First-principles data

hybrid DFT (HSE06) run on SrGaSiH in P3m1 finished: calculated Eg^dir = 1.72 eV
hybrid DFT (HSE06) run on SrAlSiH in P3m1 finished: calculated Eg^dir = 1.73 eV